{"compound": "CeFe3(BO3)4", "space_group": "R32", "method": "r²SCAN+U", "Pugh ratio (K/G)": 3.10, "longitudinal sound velocity [km s⁻¹]": 7.56, "shear-wave speed cs [km s⁻¹]": 3.59, "average sound velocity [km s⁻¹]": 4.04, "characteristic Debye temperature Θ [K]": 554, "κL,min [W/m·K]": 1.7}
{"compound": "Sr2Mn2O5", "space_group": "Pbam", "method": "r²SCAN+U", "elastic tensor component C11 [GPa]": 194, "elastic tensor component C12 [GPa]": 68.2, "elastic tensor component C13 [GPa]": 72.2, "elastic tensor component C22 [GPa]": 190, "elastic tensor component C23 [GPa]": 83.4, "elastic tensor component C33 [GPa]": 281}
{"compound": "orthorhombic LiBiZnO4", "space_group": "Imma", "method": "DFT (r2SCAN)", "me* [m0]": 0.43}
{"compound": "cubic V3Fe3C", "space_group": "Fd-3m", "method": "DFT (r2SCAN)", "average Bader charge of V [e]": 1.10, "average Bader charge of Fe [e]": -0.46, "average Bader charge of C [e]": -1.91}
{"compound": "monoclinic TaNb4In", "space_group": "C2/m", "method": "DFT (r2SCAN)", "formation enthalpy [eV atom⁻¹]": 0.0}
{"compound": "tetragonal Ca3ScPd4", "space_group": "P4/mmm", "method": "DFT (r2SCAN)", "D(EF) [per eV per atom]": 0.45}
{"compound": "tetragonal MgHfPd2Cu2Al2", "space_group": "P-4m2", "method": "DFT (r2SCAN)", "volume-specific absorption cross-section σ_abs/V of a small sphere in H₂O (400–700 nm) [μm²/μm³]": 20, "volume-specific absorption cross-section σ_abs/V of a small sphere in H₂O (700–1350 nm) [μm²/μm³]": 6.2}
{"compound": "orthorhombic Sc4TiAl", "space_group": "Cmmm", "method": "DFT (r2SCAN)", "Al quadrupolar coupling constant CQ (absolute value) [MHz]": 0.954, "frequency of the uppermost Al NQR line [MHz]": 0.265}
{"compound": "orthorhombic Ti2GaAl3", "space_group": "Cmmm", "method": "DFT (r2SCAN)", "average interband dielectric loss factor ε″ over the 800–2500 nm band": 35}
{"compound": "tetragonal Ca2Au5Si", "space_group": "I4mm", "method": "DFT (r2SCAN)", "cell volume per atom [Å³/atom]": 23}
{"compound": "tetragonal SrRh2As2", "space_group": "I4/mmm", "method": "DFT (r2SCAN)", "rigidity modulus [GPa]": 31.7, "E-modulus [GPa]": 84.5, "Poisson's coefficient ν": 0.33, "density [g/cc]": 7.39, "modulus of hydrostatic compression [GPa]": 81.9, "universal elastic anisotropy (AU)": 1.4}
{"compound": "cubic Zr6Ni16Ga7", "space_group": "Fm-3m", "method": "DFT (r2SCAN)", "formation enthalpy [eV atom⁻¹]": -0.6}
{"compound": "Ca2Zn3Ga5", "space_group": "Ibam", "method": "DFT (r2SCAN)", "Vzz at the Ca nucleus [×10²¹ V/m²]": 1.21, "Ca quadrupolar asymmetry parameter ηQ": 0.03, "Ca quadrupolar coupling constant CQ (absolute value) [MHz]": 1.20, "frequency of the uppermost Ca NQR line [MHz]": 0.256}
{"compound": "orthorhombic Sr2FeCuSn4", "space_group": "Amm2", "method": "DFT (r2SCAN)", "Cu–Sn nearest-neighbor distance [angstrom]": 2.56, "Fe–Sn nearest-neighbor distance [angstrom]": 2.60, "Sr–Sn nearest-neighbor distance [angstrom]": 3.47, "Sr–Cu nearest-neighbor distance [angstrom]": 3.50}
{"compound": "monoclinic Cs3LaF6", "space_group": "C2/m", "method": "DFT (r2SCAN)", "electron effective mass m* along a direction tilted 5° from the reciprocal axis a* [m0]": 0.47, "me* along b [m0]": 0.51, "electron mass 5° off the c-axis [m0]": 0.60}
{"compound": "orthorhombic W2C", "method": "DFT (r2SCAN)", "W 5d PDOS at EF (states/eV/W atom)": 0.61, "C 2p PDOS at EF (states/eV/C atom)": 0.091}